Computed values

- WMo3N4 [P-6m2], neutral N interstitial, 32-atom cell, from the pure elements: r2SCAN defect formation enthalpy ΔHf 2.9 eV
- InGaZnO4 [R3m], neutral gallium vacancy (V_Ga), 28-atom cell, μi = μi(pure element): PBEsol defect formation enthalpy ΔHf 8.6 eV
- TiCo4Al [F-43m], neutral Co-on-Al antisite, 24-atom cell, from the pure elements: r2SCAN (remark: doubtful: the cells may be in different spin or electronic states, so their differences needn't come from the stated change) defect formation enthalpy ΔHf -1.7 eV
- Mo2Se3Te [P3m1], neutral molybdenum vacancy (V_Mo) (next to 3 Se and 3 Te), 24-atom cell, μi = μi(pure element): PBE+D3(BJ) defect formation enthalpy ΔHf 3.8 eV
- rhombohedral Ca3SiO5 [R3m], neutral O vacancy (site 5 of 9), 27-atom cell, from the pure elements: r2SCAN defect formation enthalpy ΔHf 6.1 eV
- O'3-NaNiO2 [C2/m], neutral O vacancy, 36-atom cell, from the pure elements: PBEsol defect formation enthalpy ΔHf 2.3 eV
- Li [Im-3m], neutral Li vacancy, 54-atom cell, from the pure elements: LDA (remark: doubtful: it includes the strain energy of another functional's geometry) defect formation enthalpy ΔHf 0.6 eV [measured: Li (bcc, Im-3m): vacancy formation energy = 0.48 eV]
- MoWS3Se [P3m1], neutral tungsten-on-molybdenum antisite defect (W_Mo) (next to 6 S), 36-atom cell, μi = μi(pure element): vdW-DF-cx (remark: doubtful: it includes the strain energy of another functional's geometry) defect formation enthalpy ΔHf 0.2 eV
- galena (PbS) [Fm-3m], neutral Pb vacancy, 32-atom cell, S-rich: LDA defect formation enthalpy ΔHf 1.1 eV
- TiSn2S3Se3 [P3m1], neutral selenium vacancy (V_Se) (site 3 of 3), 36-atom cell, μi = μi(pure element): MACE-MPA-0 (machine-learned potential) (remark: doubtful: it includes the strain energy of another functional's geometry) defect formation enthalpy ΔHf 1.1 eV
- cuprite (Cu2O), neutral lithium at an interstitial site (Li_i), supercell of 24 atoms, under oxygen-rich conditions: vdW-DF-cx (remark: doubtful: it includes the strain energy of another functional's geometry) defect formation enthalpy ΔHf -0.5 eV
- TiS2 [P-3m1], neutral sulfur interstitial (S_i), supercell of 27 atoms, under sulfur-rich conditions: SevenNet-l3i5 (machine-learned potential) (remark: doubtful: it includes the strain energy of another functional's geometry) defect formation enthalpy ΔHf 2.5 eV
- rhombohedral FeF3 [R-3c], neutral iron vacancy (V_Fe), supercell of 32 atoms, under fluorine-rich conditions: r2SCAN (remark: not the ground state; doubtful) defect formation enthalpy ΔHf -1.3 eV
- Ta2Nb2CN3 [P3m1], neutral nitrogen vacancy (V_N) (site 1 of 3), 32-atom cell, μi = μi(pure element): PET-OMAD-S (machine-learned potential) defect formation enthalpy ΔHf 2.5 eV
- Na3BiSe4 [I-43m], neutral selenium-on-bismuth antisite defect (Se_Bi), 32-atom cell, μi = μi(pure element): PBEsol defect formation enthalpy ΔHf 0.9 eV
- Al3GaN4 [Pm-3m], neutral Al vacancy, 32-atom cell, from the pure elements: LDA (remark: doubtful: it includes the strain energy of another functional's geometry) defect formation enthalpy ΔHf 7.9 eV
- Sb4Se3Te3 [P-1], neutral tellurium-on-antimony antisite defect (Te_Sb) (next to 2 Se and 4 Te), 30-atom cell, μi = μi(pure element): PBE (remark: doubtful: it includes the strain energy of another functional's geometry) defect formation enthalpy ΔHf 0.9 eV
- IrPt2PdSi4 [Pm], neutral silicon vacancy (V_Si) (site 1 of 4), 32-atom cell, μi = μi(pure element): PBE defect formation enthalpy ΔHf 1.5 eV
- Ga2AlAs3 [P3m1], neutral Ga vacancy (site 1 of 2), 24-atom cell, from the pure elements: BLYP (remark: doubtful) defect formation enthalpy ΔHf 3.0 eV
- Ge3Si3N8 [C2], neutral germanium vacancy (V_Ge) (site 1 of 2), 28-atom cell, μi = μi(pure element): PBE+D3(BJ) (remark: doubtful: it includes the strain energy of another functional's geometry) defect formation enthalpy ΔHf 8.3 eV
- Mg3ZnO4 [R-3m], neutral O interstitial, 32-atom cell, from the pure elements: LDA (remark: doubtful: it includes the strain energy of another functional's geometry) defect formation enthalpy ΔHf 1.5 eV
- TaNbN [P3m1], neutral C interstitial, 27-atom cell, from the pure elements: PET-OMAD-S (machine-learned potential) defect formation enthalpy ΔHf -0.5 eV
- TiNbSiGe [Cm], neutral Ge vacancy, 32-atom cell, from the pure elements: r2SCAN defect formation enthalpy ΔHf 2.1 eV
- Sc2Ni2SnTe [R3m], neutral tin-on-tellurium antisite defect (Sn_Te), 24-atom cell, μi = μi(pure element): PBEsol defect formation enthalpy ΔHf 0.7 eV
- MgZn2-type ZrRe2, neutral rhenium vacancy (V_Re) (site 2 of 2), supercell of 36 atoms, under zirconium-rich conditions: PBEsol (remark: doubtful: it includes the strain energy of another functional's geometry) defect formation enthalpy ΔHf 3.2 eV
- TaNbC2 [P-6m2], neutral carbon vacancy (V_C) (next to 2 Nb and 3 Ta), 32-atom cell, μi = μi(pure element): LDA (remark: doubtful: it includes the strain energy of another functional's geometry) defect formation enthalpy ΔHf 2.0 eV
- Ti4C3N [Pm-3m], neutral O interstitial, 32-atom cell, from the pure elements: PBEsol defect formation enthalpy ΔHf 2.1 eV
- WSe2, neutral selenium-on-tungsten antisite defect (Se_W) in a sheet, supercell of 36 atoms, under tungsten-rich conditions: PW91 (remark: doubtful: it includes the strain energy of another functional's geometry) defect formation enthalpy ΔHf 6.0 eV
- wurtzite MgTe [P63mc], neutral Mg vacancy, 36-atom cell, Te-rich: PBE defect formation enthalpy ΔHf 2.2 eV
- W3MoS4Te4 [P3m1], neutral sulfur-on-tungsten antisite defect (S_W) (site 2 of 3), 36-atom cell, μi = μi(pure element): PBE+D3(BJ) defect formation enthalpy ΔHf 3.6 eV
- In2GaAl3As6 [C2/m], neutral aluminum vacancy (V_Al) (site 2 of 2), 36-atom cell, μi = μi(pure element): r2SCAN+rVV10 defect formation enthalpy ΔHf 1.2 eV
- InGaP2 [R-3m], neutral Ga-on-P antisite, 28-atom cell, from the pure elements: PBEsol defect formation enthalpy ΔHf -0.1 eV